DFT results

According to DFT-LDA, sphalerite-type AlN with Ga and La occupying 8.33% and 8.33% of the cation sublattice, respectively (stress-free, Al₄₀Ga₄La₄N₄₈ SQS supercell, one configuration) (remark: not checked against measurements) has a cell parameter a of 4.445 Å.

At the DFT-LDA level, rock-salt Al₀.₆₇Sc₀.₃₃N co-doped with 8.33 at.% Ca and 8.33 at.% Si (cation basis) (stress-free, Al₂₄Sc₁₆Si₄Ca₄N₄₈ SQS supercell, one configuration) (remark: not checked against measurements) shows a cell parameter a of 4.237 Å.

At the r2SCAN+rVV10 level, polar orthorhombic (Pca21) HfO2 with Ho on 12.5% of the cation sites and compensating vacancies on 3.12% of the O sites (stress-free, one quasi-random Hf28Ho4O62 cell) (remark: not checked against measurements) shows a cell parameter a of 5.244 Å, a cell length b of 5.056 Å and a lattice constant c of 5.107 Å.

According to DFT (PBEsol), sphalerite-type AlN with In and Gd occupying 4.17% and 4.17% of the cation sublattice, respectively (stress-free, Al₄₄In₂Gd₂N₄₈ SQS supercell, one configuration) (remark: not checked against measurements) has a cell parameter a of 4.438 Å.